With r2SCAN+rVV10, we obtain for wurtzite AlN with Mg on 8.33% of the cation sites and Si on 8.33% of the cation sites ((0001) film at -1% biaxial strain, one quasi-random Al40Mg4Si4N48 cell, uniform polarization reversal through the layered hexagonal structure) a mean displacement of the anion sublattice relative to the cation sublattice of 1.214 Å and a path-averaged Z* per anion of -2.96 e.

With r2SCAN+rVV10, we obtain for the band of the Si-O stretch of OH bonded to Al and Si (mixed with the Al-O stretch of OH bonded to Al; one mode per cell) at the reacting site after the step Al-O-H* + Hf(NMe2)4 → Al-O-Hf(NMe2)3* + HNMe2 (earlier: AlMe3 monomer binds at O-H and loses Me as CH4, then H2O replaces the grafted group's Me with OH, releasing CH4 (twice)) on α-cristobalite SiO2(101) with 4.9 single silanols per nm² (1.6 nm² cell) (remark: the product may have lower forms) a mean bond length ⟨r⟩ of the stretching bonds of 1.696 Å and a bond-projected interatomic force constant in Cartesian coordinates of 16.5 eV/Å².

With rev-vdW-DF2//r2SCAN+rVV10, we obtain for SiH(NMe2)3 adsorbed on a free monolayer of WSe2 (not dissociated, surface concentration 0.66E14 cm-2) (remark: not checked against measurements) an adsorption energy, defined as E(adsorbate/surface) − E(surface) − E(free adsorbate) of -0.56 eV.

Calculations on an O atom (bonded to 2 Al at 1.76 to 1.78 Å and 1 Ga at 1.85 Å; 2.0 Å from the defect's centre; 0.5 Å into the amorphous Al2O3 from the interface) at an O vacancy (charge +2; 1.9 Å into the amorphous Al2O3 from the interface) in a stack of amorphous Al2O3 film on amorphous InGa3Zn2O8 with HSE06 ΔSCF (remark: atoms' shifts narrowly missed their lab check; one small model of the interface) yield an O 1s core-electron binding energy shift (ΔCEBE), zeroed at the interior average of the amorphous Al2O3 film without the defect of 0.78 eV.

With harmonic transition-state theory on rev-vdW-DF2, we obtain for the reaction AlI3* → AlI2* + I* on Al-terminated θ-CuAl2(001) precovered with 2.2 dmap per nm² (1.83 nm² cell, dmap: 1-dimethylamino-2-propoxide) (remark: this method missed its lab check on clean surfaces' barriers; the surface itself rearranges; any barrier to entering the layer is left out; may be too fast, as any rise to the separated fragments isn't counted) a log₁₀ of the reaction probability per gas-surface collision at 300 °C, without blocking by the layer of 0.0.

With r2SCAN with half a core hole, we obtain for an O atom (neighbours Zn at 2.02 Å (which has 4 O), Zn at 2.06 Å (4 O), Zn at 2.08 Å (4 O), In at 2.13 Å (5 O); 2.32 Å from the defect) at an O vacancy (charge +2; the missing O was bonded to 3 In and 2 Zn; nearest metals Zn at 2.2 Å, In at 2.4 Å, In at 2.4 Å, Zn at 2.4 Å and In at 2.6 Å) in amorphous In-Zn mixed oxide with a molar In-to-Zn ratio of 1:2 (1 eV line broadening, absolute energy scale set by the measured peak of ZnO) (remark: such values missed their lab check; a learned potential made the glass) a photon energy at which the O K-edge absorption cross section first reaches 0.25 Mb of 531.43 eV, an O K-edge XAS centroid (528–548 eV) of 538.61 eV, an O K-edge NEXAFS peak position (1st of 3) of 534.0 eV, a position of the 2nd of 3 oxygen K-edge absorption peaks of 538.1 eV and an O K-edge absorption peak energy (3rd of 3 peaks) of 544.5 eV.

With r2SCAN+rVV10, we obtain for one He atom in amorphous Y2Si2O7 (at one cell's bottleneck, in a ring of 3 Y, 3 Si and 6 O atoms, centred 1.92 Å from the nearest atom of the undisturbed glass, closest contact He to O 2.19 Å, at the transition state) (remark: a learned potential made the glass) a highest harmonic vibrational wavenumber of the guest in the rigid glass of 660 cm-1 and a rigid-host harmonic frequency ω of guest mode 2 (in descending order of frequency) of 420 cm-1.

With ωB97M-V/SMD//B3LYP-D4, we obtain for the aqueous cleavage of the Si-C bond of Si(OH)2-CH2 in the ring Si(OH)2CH2(SiH2CH2)2 (a cluster model of SiC or SiCO) by HF2⁻ (associative pathway, 3 additional explicit waters, etchant concentration 1 mol/L) (remark: this method missed its lab check) a Gibbs energy of activation at 25 °C taken as the largest increase from the reactants or any preceding minimum of 153.0 kJ/mol, a log10 of the Eyring rate constant per bond (s⁻¹) at 25 °C and 1 M etchant of -14.0 and a log k_2 (Eyring, per bond, k_2 in M⁻¹ s⁻¹, 25 °C, infinite dilution) of -14.0.

With HSE06//r2SCAN+rVV10, we obtain for diamond(111), with one H on each top C atom, after adsorbing 9.1 O per nm² (0.88 nm² cell) (remark: r2SCAN+rVV10 missed its lab check on level shifts) an E_v of the slab's upper half relative to E_vac of -5.50 eV and a conduction band edge of the slab's upper half on the absolute (vacuum) scale of -0.55 eV.

With PBEsol + Kubo-Greenwood, we obtain for amorphous solid Ni60Al15O25 (melt-quenched, ferromagnetic initial moments, static lattice, two-current model) (remark: this method missed its lab check on glasses; spin mixing could raise it; its elements have begun to separate, so it may depend on the cell's size; a learned potential made the glass) a residual resistivity of 182 μΩ cm.

With r2SCAN+rVV10, we obtain for a Sn atom occupying a S lattice site in ordered GeSe0.75S0.25 (P-1) (alloy with ordered site occupancies) a minimum Sn–Ge interatomic distance in charge state -1 of 2.68 Å, an off-center displacement of Sn (charge state -1) of 0.22 Å, a minimum Sn–Ge interatomic distance in charge state -2 of 2.67 Å and an off-center displacement of Sn (charge state -2) of 0.17 Å.

Calculations on one impact of a neutral 15 eV Ar atom on clean Ge(100) surface with the p(2×2) buckled-dimer reconstruction (normal incidence, b = 1.00 Å and 1.57 Å to Ge atoms at 1.6 Å and 3.0 Å below the top respectively, T_s = 0 K, depth counted from the highest atom of the host, positive below) with r2SCAN molecular dynamics (remark: one trajectory, not a mean) yield a projectile's kinetic energy 1.3 fs into the simulation of 15.03 eV, a projectile's kinetic energy 8.9 fs into the simulation of 14.99 eV, a projectile's kinetic energy 16.6 fs into the simulation of 14.66 eV, a projectile's kinetic energy 24.4 fs into the simulation of 13.24 eV, a projectile's kinetic energy 33 fs into the simulation of 9.42 eV and a projectile's kinetic energy 39.2 fs into the simulation of 6.40 eV.

Calculations on the reaction HfCp2Cl2* → HfCp2Cl* + Cl* on Si-terminated HfSi(210) (axes b < c < a) with RPBE//rev-vdW-DF2 (remark: this method puts whole depositions too far uphill) yield a reaction energy with each species adsorbed separately of 0.38 eV.

Calculations on Hf0.5Zr0.5O2 in the polar orthorhombic phase (space group Pca2_1, No. 29) with uncompensated V_O on 1.56% of O sites ((111) layer under equibiaxial strain of 0%, one Hf16Zr16O63 special quasi-random cell, domain-wall-free switching with interchange of spacer and polar sublayers) with GGA-PBEsol (remark: the same calculation in r2SCAN+rVV10 missed its lab check; real films switch at far lower fields) yield an intrinsic coercive field for forward switching, from the steepest slope of the energy path of 14.3 MV/cm and an E_c (intrinsic, max. path slope, backward) of 11.9 MV/cm.

With HSE06 on r2SCAN geometries, we obtain for an O atom (bonded to 3 In at 2.07 to 2.16 Å) in amorphous In-Zn mixed oxide with a molar In-to-Zn ratio of 2:1 (quenched sample no. 8, free of defects) (remark: such values missed their lab check; a learned potential made the glass) a ¹⁷O quadrupole coupling C_Q (eQV_zz/h) of 4.14 MHz.

Calculations on a single Fe adatom on 1L h-BN with rev-vdW-DF2 (remark: the same calculation in r2SCAN+rVV10 missed its lab check on metal adatoms; a closer site of lower spin may have been missed) yield an E_ad, free-atom reference (negative for exothermic adsorption) of -0.299 eV.

With ωB97X-D3(BJ), we obtain for the gas-phase Pt(CH2CHCH2)2 + GeH4 → PtH(CH2CHCH2)2(GeH3) oxidative addition transition state (via the spin-singlet route) an absolute value of the imaginary frequency of 69 cm-1 and a Hirshfeld charge of the first reactant fragment of 0.02 e.

Calculations on Mg on Hf's site next to N on O's site in HfZrO4 (Pc) (polar orthorhombic phase, Hf and Zr in alternate (001) planes, charge +2, spin 1/2, on the O site with 2 Hf and 1 Zr at a mean 2.11 Å, about C1 symmetry, nucleus: Mg with 6 O at 1.93 to 2.33 Å and 1 N at 2.30 Å, part of the defect, 2.3 Å from the atom with the most spin) with HSE (remark: the isotropic part lacks core polarization) yield a smallest-magnitude principal value of the ²⁵Mg hyperfine tensor of 1.40 MHz, a ²⁵Mg HFC principal component A_ii (middle in magnitude) of 1.57 MHz and a principal value of A(²⁵Mg) with the greatest magnitude of 2.02 MHz.

With DD-PBE0 on HSE06 geometries, we obtain for a Nb atom occupying a Zr lattice site neighboring a vacancy on the O sublattice in monoclinic ZrO2 (charge -1, spin 1, on the O site with 4 Zr at a mean 2.21 Å, about C1 symmetry, nucleus: Nb with 6 O at 2.12 to 2.27 Å, part of the defect and with the most spin) (remark: transition-metal guests' couplings missed their lab check; much of the isotropic part may be the PAW potential's error; the PAW potential put a test molecule's isotropic part far off; the orbital term is left out, and may be large) a ⁹³Nb Fermi contact hyperfine coupling a_iso of -169 MHz.

With harmonic transition-state theory on rev-vdW-DF2, we obtain for the reaction Mo((CH3)3CN)2(N(CH3)2)2* → Mo((CH3)3CN)(N(CH3)2)2* + (CH3)3CN* on Si-terminated tetragonal MoSi2(112) precovered with 4.8 H per nm² (simulation cell of 1.65 nm² in the surface plane) (remark: this method missed its lab check on clean surfaces' barriers; may be too fast, as any rise to the separated fragments isn't counted) a log10 k_fwd (s⁻¹) at 200 °C of -4.5, a log10 k_fwd (s⁻¹) at 300 °C of -1.5, a log10 k_fwd (s⁻¹) at 400 °C of 0.6 and a log₁₀ of the reaction probability per gas-surface collision at 300 °C, without blocking by the layer of -1.3.

Calculations on Pd on Hf's site in HfN (Fm-3m) (rich limits set by the pure elements or spontaneous vacancies, ignoring other compounds) with r²SCAN (remark: not checked against measurements) yield a solution energy of Pd under Hf-rich conditions, relative to bulk Pd of 3.12 eV and a solution energy of Pd under N-rich conditions, relative to bulk Pd of 2.23 eV.

With r2SCAN+rVV10, we obtain for the band of the bend of NH bonded to two Mo and N (the lower in wavenumber of 2 such; one mode per cell) at the reacting site after the step N2H4 → NHNH2* + H* (N2H4 dissociates at a bond to H) on clean (110) surface of molybdenum (lateral cell size 1.1 nm²) (remark: not checked against measurements; the product may have lower forms) an infrared intensity per cell for polarization perpendicular to the surface of 0.2 km/mol.

With RPBE, we obtain for a single Ti adatom on Nb(110) (remark: the same calculation in r2SCAN+rVV10 missed its lab check on metal adatoms; functionals disagree on its spin) an E_ad, free-atom reference (negative for exothermic adsorption) of -4.086 eV.

Calculations on a Si atom occupying an Al lattice site neighboring a Si atom occupying an Al lattice site in corundum (Al2O3) (charge +1, spin 1/2, about C1 symmetry, nucleus: O with 1 Si at 1.70 Å and 2 Al at 1.85 to 1.96 Å, 2.45 Å from the atom with the most spin) with PBEsol on HSE06 geometries (remark: this charge is never the stable one; the sign means little, as η is near 1) yield a nuclear quadrupole coupling constant of ¹⁷O of 3.78 MHz.

Calculations on a Pd atom occupying a Ba lattice site in rhombohedral BaTiO3 with r²SCAN yield a minimum Pd–O interatomic distance in charge state -1 of 2.17 Å, an off-center displacement of Pd (charge state -1) of 0.65 Å, a minimum Pd–O interatomic distance in charge state -2 of 2.60 Å and an off-center displacement of Pd (charge state -2) of 0.45 Å.

Calculations on polar orthorhombic (Pca21) ZrO2 with Zn on 3.12% of the cation sites and compensating vacancies on 1.56% of the O sites (film constrained in plane to the (111) net of the polar phase, biaxially strained by +2%, own lowest-energy orientation, alloy modeled by one Zr31ZnO63 SQS) with r²SCAN (remark: not checked against measurements) yield an energy above the polar Pca2_1 film of 0.0 meV per formula unit.

With RPBE-D3(0) on r2SCAN+rVV10 geometries, we obtain for one N2 molecule on free-standing monolayer 1H-MoS2 with a vacancy of one Mo and all its six S neighbours (remark: r2SCAN+rVV10 missed its lab check on the few such cases measured; the empty opening is metastable; one such state, which may not be the lowest) an energy with respect to the free gas in the chemisorbed configuration of -1.71 eV.

Calculations on an F atom (bonded to Ge of the surface; accepting an H bond from O) of reacted XeF2 (split into Xe (with no bond to the surface), F (on Ge) and F (on Si)) on Si0.5Ge0.5(100), with OH on each dimer's Si and H on its Ge, on alternate sides of the row (coverage 0.82 per nm²) with HSE06 ΔSCF on r2SCAN+rVV10 geometries (remark: its lab check passed, but had no case like this; one random arrangement of the alloy; other products may be lower) yield a F 1s binding energy (referenced to the vacuum level of the adsorbate-free surface, calibrated to one measured line) of 688.87 eV.

With RPBE on r2SCAN geometries, we obtain for a Ti atom occupying a Nb lattice site in NbAl3 (I4/mmm) (chemical-potential range limited by precipitation of the pure elements or by vacancies forming spontaneously, without other compounds as competing phases) (remark: not checked against measurements) a solution energy of Ti under Nb-rich conditions, relative to bulk Ti of 0.17 eV and a solution energy of Ti under Al-rich conditions, relative to bulk Ti of -1.50 eV.

Calculations on V_O + N near the interface of a-Al2O3 on bixbyite In2O3(001) (located in bixbyite-type In2O3 at a distance of 4.7 Å from interface 1) with TASK (remark: one site in one model; a metastable level in HSE06; the same calculation in HSE06 missed its lab check) yield a (+3/+2) charge-transition level measured from the valence-band top of bixbyite In2O3 of 0.81 eV.

With r2SCAN on r2SCAN+rVV10 geometries, we obtain for a Cl atom (in Cl4Mo; bonded to Mo, and to 2 Ni of the surface; one of 2 alike) of the adsorbed product of the step MoCl5 → MoCl4* + Cl* on clean (111) surface of nickel (adsorbate coverage of 1.20 per nm²) (remark: the product may have lower forms) a ground-state Bader charge of Cl of -0.56 e, a Cl Bader charge (core-hole state, incl. hole charge) of -0.04 e and a Bader electrons gained by the adsorbate upon core-hole creation (overestimates the charge transfer) of 0.67.

Calculations on an O atom (bonded to 2 Ga and 1 Zn; 2.85 Å from the defect) at an O vacancy (charge +2; the missing O was bonded to 3 Ga; nearest metals Ga at 2.1 Å, Ga at 2.6 Å, Ga at 2.7 Å, Ga at 2.9 Å and Ga at 3.8 Å) in amorphous Ga-Zn mixed oxide with a molar Ga-to-Zn ratio of 5:1 with r²SCAN (remark: not checked against measurements; a learned potential made the glass; includes a lasting rearrangement of the glass; without the cell's charged background, about 0.2 eV higher per unit of positive charge; with the core hole its sign may differ) yield an O 1s binding energy shift in the initial-state approximation, relative to the O mean in the pristine film of -0.45 eV and an initial-state O 1s core-level binding energy shift relative to the same atom in the defect-free structure of -0.06 eV.